Computed values

crystal  space group  system  method  remark  formation energy from the elements [eV per atom]
monoclinic Y5HfN6  C2/m, no. 12  -  HSE06  doubtful: it includes the strain energy of another functional's geometry  -1.86
orthorhombic Zn3In  Cmcm, no. 63  -  PET-OMat-S (machine-learned potential)  -  0.06
monoclinic Ti2CoIn  C2/m, no. 12  -  LDA  doubtful: it includes the strain energy of another functional's geometry  -0.31
orthorhombic TaNb2W2Mo  Cmmm, no. 65  -  PBEsol  -  -0.07
Co6Pd  I4/mmm  -  N12  doubtful: it includes the strain energy of another functional's geometry  0.06
Sc2GeO5  C2/c  -  r²SCAN  -  -3.13
MgCd2HgTe4  R3m  -  PBEsol  -  -0.43
cubic TiFeCoSn  F-43m, no. 216  -  LDA  doubtful: it includes the strain energy of another functional's geometry  -0.39
monoclinic Co6Pd2Ni  C2/m, no. 12  -  vdW-DF2  doubtful: it includes the strain energy of another functional's geometry  0.16
Sc4PdZnGa2  R-3m  -  HSE06  doubtful: it includes the strain energy of another functional's geometry  -0.72
hexagonal UCuGe  P-6m2, no. 187  -  r²SCAN  -  -0.30
monoclinic La3ScI4Br4  Cm, no. 8  -  r2SCAN+D3(BJ)  -  -1.92
tetragonal Hf5Fe4Pd  P4/mmm, no. 123  -  PBEsol  -  -0.40
cubic MgRh4Se8  F-43m, no. 216  -  LDA  doubtful: it includes the strain energy of another functional's geometry  -0.45
orthorhombic IrRhAu4Zn10  Cmmm, no. 65  -  r²SCAN  doubtful: it includes the strain energy of another functional's geometry  -0.24
W2SeTe3  Pm  sheet, 1 layer  rVV10  -  -0.01
orthorhombic V5Re6Si  Cmmm, no. 65  -  N12  -  -0.34
monoclinic ordered GaTe0.5Se0.5  C2/m, no. 12  free-standing 2D crystal, 1 layer  HSE06+D3(BJ)  doubtful: it includes the strain energy of another functional's geometry  -0.42
monoclinic Ti2Ru5Al3  P2/m, no. 10  -  HSE06  doubtful: it includes the strain energy of another functional's geometry  -0.96
orthorhombic ordered Hf0.75Ti0.25TaSi  Amm2, no. 38  -  PBEsol  -  -0.70
PdCu5Zn6  Cmmm  -  HSE06  doubtful: it includes the strain energy of another functional's geometry  -0.20
monoclinic VPtS4  C2/m, no. 12  free-standing 2D crystal, 1 layer  PBEsol  doubtful: it includes the strain energy of another functional's geometry  -0.65
trigonal NiAuSnSb  P3m1, no. 156  -  HSE06  doubtful: it includes the strain energy of another functional's geometry  -0.22
cubic MoMn2Al  Fm-3m, no. 225  -  PET-OMat-S (machine-learned potential)  -  -0.22